Simulation summary

Q: What does PBEsol on HSE06 geometries give for the V_Si–Zn_Si pair in Si (charge -2, spin 1, about C3v symmetry, nucleus: Si with 3 Si at 2.37 Å, with the most spin, mean of 3 alike) (remark: the isotropic part lacks core polarization)?
A: The isotropic part of the ²⁹Si hyperfine tensor is -187 MHz and the anisotropic part b of the silicon-29 hyperfine interaction (where A∥ = a + 2b) is -11.7 MHz.

Q: What does DD-PBE0 on HSE06 geometries give for the point defect Mn_Si in 4H-SiC in P6₃mc, No. 186 (4H polytype, charge -1, spin 2, on the quasi-cubic site of Si, about Cs symmetry, nucleus: Si with 4 C at 1.85 to 1.90 Å, 3.12 Å from the atom with the most spin, mean of 2 alike) (remark: the isotropic part lacks core polarization)?
A: The isotropic part of the ²⁹Si hyperfine tensor is -9.37 MHz and the anisotropic part b of the silicon-29 hyperfine interaction (where A∥ = a + 2b) is -0.69 MHz.